First-principles data

formula, case, method, remark, ΔE‡ from the separately adsorbed reactants [eV]
the reaction Mo((CH3)3CN)2Cl2* + Zn* → Mo((CH3)3CN)2Cl* + ZnCl* on Mo(110), -, optB88-vdW//rev-vdW-DF2, the same calculation in rev-vdW-DF2 missed its lab check, 0.50
surface reaction CCHCH₂CCCH₂CH₂CHO* + O* ⟶ CCHCH₂CCCH₂CH₂CO* + OH* on the Ru(0001) slab, -, r²SCAN+rVV10//rev-vdW-DF2, "the same calculation in rev-vdW-DF2 missed its lab check; a lower path, on which other bonds change too, may exist", 1.78
reaction step from WF₅* and AlH₃F* to WHF₅* and AlH₂F* on the W(110) facet, -, rev-vdW-DF2, "this method missed its lab check; only an estimate, as no saddle converged; further bonds break past the saddle", 0.97
surface reaction CH₂CHC* + O* ⟶ CHCHC* + OH* on the Ir(111) slab, -, RPBE//rev-vdW-DF2, -, 1.46
ScCp2Cl* + Al(CH₃)₂* → ScCp2* + Al(CH₃)₂Cl* on the Al/Sc-terminated Al₃Sc(111) surface, -, RPBE//rev-vdW-DF2, "the saddle is only one stage's, and another may be higher; DFT didn't follow the whole path", 0.69
reaction Rh(MeCp)(chd)* + O* → Rh(cyclo[CH2CHCHCHCHCH])(MeCp)* + OH* on Rh(111), "chd: 1,3-cyclohexadiene", r²SCAN+rVV10//rev-vdW-DF2, the same calculation in rev-vdW-DF2 missed its lab check; the slab's lower magnetic state isn't used, 1.33
the reaction CH2C(O)CHC(O)CHO* + O* → CH2C(O)CHC(O)CO* + OH* on Cu(111), -, optB88-vdW//rev-vdW-DF2, the same calculation in rev-vdW-DF2 missed its lab check, 0.87
the reaction CuH* + H* → Cu* + H2* on Al-terminated θ-CuAl2(001), -, optB88-vdW//rev-vdW-DF2, "the same calculation in rev-vdW-DF2 missed its lab check; the saddle is only one stage's, and another may be higher; a lower minimum lies just before the saddle; DFT didn't follow the whole path", 0.78